Simulation summary

1. IrGa2 (space group P-62m), (10-10) surface, 6.1 Å film: GAM WF 4.54 eV